ZrCu2Tl2Se4 (C2/m); PBEsol; formation energy from the elements: -0.7 eV/atom